{"formula": "InP(110) surface", "case": "thickness t = 4.2 Å", "xc": "HSE06@PBE", "E_vac − E_VBM [eV]": 5.82, "observed": "ionisation energy 5.69 eV ((110) face, photothreshold)"}
{"formula": "α-MgPd3", "sg": "I4/mmm", "case": "Cd substituting for Pd (site 1 of 3), 16.7% Cd", "xc": "r2SCAN meta-GGA", "unit-cell edge length a [Å]": 4.235, "unit cell dimension c [Å]": 14.10, "⟨d⟩ from the doped site to its 12 NNs [Å]": 2.838}
{"formula": "Mo2NbReS8", "case": "two-dimensional crystal", "xc": "HSEsol", "E_vac − E_VBM [eV]": 6.39}
{"formula": "AsIn4P2Sb", "sg": "Amm2, #38", "case": "neutral In-on-Sb antisite, 32-atom cell, chemical potentials of the pure elements", "xc": "r2SCAN+D4", "remark": "doubtful: it includes the strain energy of another functional's geometry", "energy of formation [eV]": 1.54}
{"formula": "Mo3S4Te4W", "sg": "Pm, #6", "case": "neutral Mo-site vacancy (site 3 of 3), 24-atom cell, chemical potentials of the pure elements", "xc": "r2SCAN+rVV10", "remark": "doubtful: it includes the strain energy of another functional's geometry", "energy of formation [eV]": 4.55}
{"formula": "NaPt2Se3", "sg": "P6_3mc, #186", "case": "substitutional As on the Se site (site 2 of 2), on 1 of 12 sublattice sites", "xc": "DFT (PBEsol)", "unit-cell edge length a [Å]": 7.442, "unit cell dimension c [Å]": 11.22, "⟨d⟩ from the doped site to its 3 NNs [Å]": 2.416, "ΔV_atom/V_atom [%]": -0.139}
{"formula": "GeN4Si2", "sg": "P2_1/m, #11", "xc": "PET-MAD-S 1.6+D3(BJ) (machine-learned potential)", "ΔEf [eV atom⁻¹]": -0.99}
{"formula": "beta-Si3N4", "sg": "P63/m", "case": "C substituting for N (site 1 of 2), 1 in 16", "xc": "SevenNet-l3i5 (machine-learned potential)", "substitution energy E_sub [eV]": 3.63}
{"formula": "AsIn2P", "sg": "R3m, #160", "case": "neutral As-on-In antisite (next to 1 As and 3 P), supercell size: 32 atoms", "xc": "DFT (PBE)", "mean outward NN displacement Δr around the defect [Å]": -0.030, "maximum atomic displacement in the host lattice [Å]": 0.079}
{"formula": "AgCu2", "sg": "P-3m1, #164", "xc": "r2SCAN meta-GGA", "unit-cell edge length a [Å]": 2.720, "unit cell dimension c [Å]": 6.378}
{"formula": "In2GaPAs2", "sg": "Imm2", "case": "Ti substituting for In (next to 4 As), 1 in 10", "xc": "DFT (PBE)", "remark": "doubtful: the moment doesn't fit the electron count, so bands are partly filled on this k-mesh", "net μ_spin per cell [Bohr magnetons]": 0.750, "largest single-site spin moment (m_max) [Bohr magnetons]": 0.601}
{"formula": "CuLaOS", "sg": "P4/nmm, #129", "xc": "PBE+D3(BJ)", "remark": "doubtful: it includes the strain energy of another functional's geometry", "ΔEf [eV atom⁻¹]": -2.11}